Simulation summary

At the RPBE level, a Re dopant on a Cu site (Re_Cu) in Al2 Cu1 [I4/mcm] (remark: not checked against measurements) shows a ΔEf relative to the most stable Re site (Cu-rich limit set by E_f = 0 for a native defect) of 0.00 eV, a ΔEf relative to the most stable Re site (Al-rich limit set by E_f = 0 for a native defect) of 0.00 eV and a formation energy relative to the most stable Re site, at the midpoint of the chemical potential range of 0.00 eV.
At the DFT (PBEsol) level, a Re dopant on a Mo site (Re_Mo) in Mo1 Si2 [I4/mmm] (remark: not checked against measurements) shows a ΔEf relative to the most stable Re site (Mo-rich limit set by E_f = 0 for a native defect) of 0.00 eV, a ΔEf relative to the most stable Re site (Si-rich limit set by E_f = 0 for a native defect) of 0.00 eV and a formation energy relative to the most stable Re site, at the midpoint of the chemical potential range of 0.00 eV.
According to r2SCAN meta-GGA, a Re dopant on a Sc site (Re_Sc) in Al3 Sc1 [Pm-3m] (remark: not checked against measurements) has a ΔEf relative to the most stable Re site (Al-rich limit set by E_f = 0 for a native defect) of 0.00 eV, a ΔEf relative to the most stable Re site (Sc-rich limit set by E_f = 0 for a native defect) of 2.92 eV and a formation energy relative to the most stable Re site, at the midpoint of the chemical potential range of 1.19 eV.
According to DFT (PBEsol), a Re dopant on a Ti site (Re_Ti) in Si2 Ti1 [Fddd] (with a the shortest axis and c the longest) (remark: not checked against measurements) has a ΔEf relative to the most stable Re site (Ti-rich limit set by E_f = 0 for a native defect) of 0.00 eV, a ΔEf relative to the most stable Re site (Si-rich limit set by E_f = 0 for a native defect) of 0.00 eV and a formation energy relative to the most stable Re site, at the midpoint of the chemical potential range of 0.00 eV.